First-principles data

| Crystal | Case | Functional | Remark | Shift in adsorption energy vs. the clean surface (positive if weaker) [eV] |
|---|---|---|---|---|
| Mo(C$_{6}$H$_{6}$)(CO)$_{3}$ on the (110) surface of molybdenum precovered with 11.4 oxygen atoms per nm² | slab area 1.75 × 10⁻¹⁴ cm² per cell | RPBE//rev-vdW-DF2 | the same calculation in rev-vdW-DF2 missed its lab check on clean surfaces; the layer rearranges into a higher form than its reference, and a lower one may exist; it may split as it lands; the layer has a lower arrangement that the search missed | 3.92 |
| RuCp2 adsorbed on Ru(10-15) precovered with 1.8 (Cp) per nm² | 1.69 nm² cell | rev-vdW-DF2 | this method missed its lab check on clean surfaces; an adsorbed state may be short-lived; it binds differently on the clean surface | 1.33 |
| Cu(hfac)(vtms) adsorbed on Al-terminated θ-CuAl2(001) precovered with 21.9 Cu per nm² | 1.83 nm² cell, hfac: hexafluoroacetylacetonate, vtms: vinyltrimethylsilane, SiC5H12 | rev-vdW-DF2 | this method missed its lab check on clean surfaces; the surface itself rearranges; the layer rearranges into a lower form than its reference; it may split as it lands; the layer is metastable; it binds differently on the clean surface | 1.26 |
| RhCp(CO)2 adsorbed on Rh(111) precovered with 5.1 H per nm² | slab area 1.57 × 10⁻¹⁴ cm² per cell | r2SCAN+rVV10//rev-vdW-DF2 | the same calculation in rev-vdW-DF2 missed its lab check on clean surfaces; it may split as it lands; the slab's lower magnetic state isn't used | 0.02 |